crystal & system & functional & remark & Bader charge of O (ground state) [e] \\
\hline
clean a-InGaZnO4 slab & surface O atom (bonded to Ga and In, and to Cl of the adsorbate; 0.1 Å above the adsorbate-free surface's top heavy atom) beside reacted ClF3 (split into ClF2 (on In and O) and F (on Zn)), coverage 0.86 per nm² & r2SCAN on r2SCAN+rVV10 geometries & one small patch, and a learned potential made the glass; other products may be lower & -0.87 \\